At the r²SCAN+rVV10 level, glassy Si–Sb–Te (15 at.% Si, 9 at.% Sb and 76 at.% Te) (remark: a learned potential made the glass; this method failed its lab check; its conductivities tend to be low) shows a thermal conductivity (Allen-Feldman, 300 K) of 0.117 W/mK and a Dth at room temperature of 0.107 mm²/s.
According to r²SCAN+rVV10, glassy Ge–Te–Se (18 at.% Ge, 34 at.% Te and 48 at.% Se) (remark: a learned potential made the glass; this method failed its lab check; its conductivities tend to be low) has a thermal conductivity (Allen-Feldman, 300 K) of 0.123 W/mK and a Dth at room temperature of 0.103 mm²/s.
According to r²SCAN+rVV10, amorphous Ge49Si8Te29Se14 (remark: a learned potential made the glass; this method failed its lab check; its conductivities tend to be low) has a thermal conductivity (Allen-Feldman, 300 K) of 0.183 W/mK and a Dth at room temperature of 0.132 mm²/s.
According to r²SCAN+rVV10, glassy ZrScTaMgOx (Zr:Sc:Ta:Mg = 45:29:19:7) (remark: a learned potential made the glass; this method failed its lab check; its conductivities tend to be low) has a thermal conductivity (Allen-Feldman, 300 K) of 1.01 W/mK and a Dth at room temperature of 0.395 mm²/s.
At the r²SCAN+rVV10 level, glassy SiYSrOx (Si:Y:Sr = 68:24:8) (remark: a learned potential made the glass; this method failed its lab check; its conductivities tend to be low) shows a thermal conductivity (Allen-Feldman, 300 K) of 0.729 W/mK and a Dth at room temperature of 0.378 mm²/s.
At the r²SCAN+rVV10 level, glassy Sb–Se–S (26 at.% Sb, 37 at.% Se and 37 at.% S) (remark: a learned potential made the glass; this method failed its lab check; its conductivities tend to be low) shows a thermal conductivity (Allen-Feldman, 300 K) of 0.152 W/mK and a Dth at room temperature of 0.112 mm²/s.
At the r²SCAN+rVV10 level, glassy zirconium silicon hafnium oxide (Zr0.49Si0.35Hf0.16O2) (remark: a learned potential made the glass; this method failed its lab check; its conductivities tend to be low) shows a thermal conductivity (Allen-Feldman, 300 K) of 0.797 W/mK and a Dth at room temperature of 0.351 mm²/s.
According to r²SCAN+rVV10, glassy Si0.117C0.883:H (40 at.% H, density 1.927 g/cm³) (remark: a learned potential made the glass; this method failed its lab check; its conductivities tend to be low) has a thermal conductivity (Allen-Feldman, 300 K) of 0.856 W/mK and a Dth at room temperature of 0.454 mm²/s.
According to r²SCAN+rVV10, glassy TaTiZrYOx (Ta:Ti:Zr:Y = 31:27:27:15) (remark: a learned potential made the glass; this method failed its lab check; its conductivities tend to be low) has a thermal conductivity (Allen-Feldman, 300 K) of 0.878 W/mK and a Dth at room temperature of 0.359 mm²/s.
According to r²SCAN+rVV10, glassy TiNbAlLaOx (Ti:Nb:Al:La = 58:19:14:9) (remark: a learned potential made the glass; this method failed its lab check; its conductivities tend to be low) has a thermal conductivity (Allen-Feldman, 300 K) of 1.06 W/mK and a Dth at room temperature of 0.419 mm²/s.
According to r²SCAN+rVV10, glassy W-doped In2O3 (17 cation % W) (remark: a learned potential made the glass; this method failed its lab check; its conductivities tend to be low) has a thermal conductivity (Allen-Feldman, 300 K) of 0.714 W/mK and a Dth at room temperature of 0.294 mm²/s.
At the r²SCAN+rVV10 level, amorphous Ta74Al16Zr10 oxide (remark: a learned potential made the glass; this method failed its lab check; its conductivities tend to be low) shows a thermal conductivity (Allen-Feldman, 300 K) of 0.695 W/mK and a Dth at room temperature of 0.317 mm²/s.